Simulation summary

Crystal	Symmetry	Theory	Remark	Result
Ca3Mg2Pt3 intermetallic	P6_3/mcm, #193	DFT-r2SCAN	-	average Bader volume of Ca 14.7 Å3; average Bader volume of Mg 6.7 Å3; average Bader volume of Pt 38.8 Å3
CaMgAu	I4/mmm	DFT-r2SCAN	-	unscreened plasma frequency 4.76 eV; r.m.s. Fermi speed 6.53 ×10⁵ m/s; ρλ 15.6 ×10⁻¹⁶ Ω m²; minimum plasma frequency 2.89 eV; ωp,max 5.46 eV; ρλ along the most favorable axis 12.1 ×10⁻¹⁶ Ω m²
Sc4PdCu3	P4/mmm	DFT-r2SCAN	-	unscreened plasma frequency 5.29 eV; r.m.s. Fermi speed 5.16 ×10⁵ m/s; ρλ 9.45 ×10⁻¹⁶ Ω m²; minimum plasma frequency 5.05 eV; ωp,max 5.41 eV; ρλ along the most favorable axis 8.87 ×10⁻¹⁶ Ω m²
tin tungsten fluoride (Sn2WF8)	C2/m, #12	r2SCAN+U+rVV10	-	in-plane hole effective mass 5.2 m_e; valence-band density-of-states effective mass 4.0 m_e; hole effective density of states (Nv) at 300 K 2e+20 cm⁻³; splitting between the top valence band and the next same-spin band 0.07 eV; E_VBM − E_VBM(opposite spin) 0.75 eV
strontium nickel fluoride (Sr2Ni3F10)	C2/m, #12	r2SCAN+U shifted to the HSE06 gap	-	photon energy at which the direct absorption coefficient reaches 1 μm⁻¹ 6.30 eV; calculated offset of the absorption onset above the band gap 0.03 eV; photon energy at which the direct absorption coefficient reaches 10 μm⁻¹ 6.62 eV; 589 nm absorption coefficient due to k-conserving transitions 0.00 per μm; η_max of an ideal 0.5 μm thick solar cell (direct transitions only) 0.0 %
SrY2GeN4	Cmcm, #63	DFT-r2SCAN	-	heat of formation -1.28 eV per atom
lithium copper tungsten oxide (Li4CuWO6)	C2, #5	DFT-r2SCAN	-	shortest W–O bond length 1.90 angstrom; shortest Cu–O bond length 1.95 angstrom; shortest Li–O bond length 2.03 angstrom
titanium iridium germanide (Ti6IrGe2)	P-62m, #189	DFT-r2SCAN	-	mean net atomic charge of Ti from Bader analysis 1.09 e; mean net atomic charge of Ir from Bader analysis -2.73 e; mean net atomic charge of Ge from Bader analysis -1.91 e
C2H6OSe	P-1, #2	r2SCAN+rVV10	-	distance to the convex hull 243 meV atom⁻¹; cohesive energy of the solid 3.70 eV per atom; theoretical density 2.20 g/cm^3
ZrCrAl5	P4/mmm	DFT-r2SCAN	-	V/N 17.2 Å³ per atom
rubidium thulium zirconium sulfide (Rb2Tm2ZrS6)	C2/m, #12	DFT-HSE06	4f levels left out	calculated band-gap energy 2.77 eV
AgTeO4	P-1, #2	DFT-r2SCAN	-	distance to the convex hull 72 meV atom⁻¹; cohesive energy of the solid 3.40 eV per atom; theoretical density 6.28 g/cm^3; formation energy with SOC -0.641 eV per atom
Zr3C2	P-3m1	DFT-r2SCAN	-	net magnetic moment μ 0.00 Bohr magnetons per atom
cerium magnesium palladium silicide (Ce2MgPd3Si4)	P-4m2, #115	DFT-r2SCAN	-	V/N 18.5 Å³ per atom
MnNiZnGa intermetallic	F-43m, #216	DFT-r2SCAN	-	volume-normalized absorption cross section of a small nanosphere in water (400–700 nm) 16 μm²/μm³; volume-normalized absorption cross section of a small nanosphere in water (700–1350 nm) 9.8 μm²/μm³
La2Pt3Ga2	Cmcm	DFT-r2SCAN	-	Ga 4s electron count per atom (filled states) 1.1; normalized first moment of the occupied Ga 4s projected density of states about EF -6.67 eV; Ga 4p electron count per atom (filled states) 2.1; normalized first moment of the occupied Ga 4p projected density of states about EF -3.27 eV